Computed values

Q: What does PBEsol on HSE06 geometries give for a tantalum–scandium defect pair (Ta_Hf–Sc_Hf) in monoclinic HfO₂ [P2₁/c] (charge -1, spin 1/2, about C1 symmetry, nucleus: Hf with 7 O at 2.01 to 2.27 Å, 4.01 Å from the atom with the most spin) (remark: hardly checked against measurements for such a metal; the isotropic part lacks core polarization)?
A: The isotropic ¹⁷⁷Hf hyperfine coupling a is 5.65 MHz and the axial ¹⁷⁷Hf hyperfine coupling b (A∥ = a + 2b) is 0.36 MHz.

Q: What does r2SCAN on HSE06 geometries give for a magnesium–hafnium defect pair (Mg_In–Hf_In) in bixbyite In₂O₃ (charge +1, spin 1/2, on the In site with 6 O at a mean 2.18 Å and the In site with 6 O at a mean 2.19 Å, about C1 symmetry, nucleus: Hf with 6 O at 2.04 to 2.18 Å, part of the defect, 4.98 Å from the atom with the most spin) (remark: the isotropic part lacks core polarization)?
A: The isotropic ¹⁷⁷Hf hyperfine coupling a is -0.10 MHz and the axial ¹⁷⁷Hf hyperfine coupling b (A∥ = a + 2b) is 0.07 MHz.